DFT results

| Crystal | Space group | Functional | Calculated band gap Eg [eV] |
|---|---|---|---|
| dipotassium dimolybdate | P-1 | HSEsol | 5.00 |